Calculated properties

| Formula | Symmetry | Theory | K$_{0}$ [GPa] |
|---|---|---|---|
| HfMo | P4/nmm | GGA-PBE | 151 |
| AlCrO$_{2}$ | R$\bar{3}$m | r2SCAN+U | 178 |
| Ta$_{4}$CoNi | I422 | r²SCAN | 235 |
| EuNi2As2 | I4/mmm | r²SCAN | 87 |
| Li5C3S2 | P-3m1 | GGA-PBE | 33 |
| BaCdGe | P6$_{3}$/mmc | r²SCAN | 40 |
| Ba4ScWReO12 | R3m | r²SCAN | 114 |
| CsPTeO$_{6}$ | P312 | r2SCAN+rVV10 | 76 |
| ZrCo$_{2}$Be | R$\bar{3}$m | GGA-PBE | 93 |
| BiPtTe | P3m1 | r²SCAN | 46 |
| AgHgBr$_{3}$ | Cm | r2SCAN+rVV10 | 26 |
| TaW$_{2}$B$_{2}$C | Cmmm | r²SCAN | 349 |